According to LDA, Br1 I2 K2 Na1 (space group No. 71) (remark: doubtful: it includes the strain energy of another functional's geometry) has an energy of mixing from K2NaI3 and K2NaBr3 in the Immm structure of 8.557 meV/atom.